Calculated properties

1. tetragonal VCaLiO4 (I-4): r2SCAN+U magnetization M 0.0 μB per atom
2. monoclinic Bi2HgCs4 (C2/m): r2SCAN+rVV10 magnetization M 0.0 μB per atom
3. tetragonal PtCs2O4 (I4/mmm): r2SCAN+rVV10 magnetization M 0.0 μB per atom
4. orthorhombic Co2MnTaB6 (Amm2): r²SCAN magnetization M 0.0 μB per atom
5. monoclinic KSi3O5N (P21): r²SCAN magnetization M 0.0 μB per atom
6. CsSbI6 (C2/c): r2SCAN+rVV10 magnetization M 0.0 μB per atom
7. monoclinic SnGa2BaSe6 (C2/c): r2SCAN+rVV10 magnetization M 0.0 μB per atom
8. hexagonal PbMn4Sb3 (P63/mmc): r²SCAN magnetization M 1.9 μB per atom
9. Sr2LaN2Cl (P-3m1): HSE06 magnetization M 0.0 μB per atom
10. tetragonal Sn2Pt2La (P4/nmm): r²SCAN magnetization M 0.0 μB per atom
11. trigonal Al2Pd3Mn (P-3m1): r²SCAN magnetization M 0.0 μB per atom
12. tetragonal Pt4CsSi4 (I4/m): r²SCAN magnetization M 0.0 μB per atom
13. BaIBr (P-62m): r2SCAN+rVV10 magnetization M 0.0 μB per atom
14. tetragonal Ga3MnAs4 (I-42m): PBE magnetization M 0.5 μB per atom
15. cubic MoCuTl2F6 (Fm-3m): HSE06 magnetization M 0.0 μB per atom
16. tetragonal PtPd3 (I4/mmm): r²SCAN magnetization M 0.4 μB per atom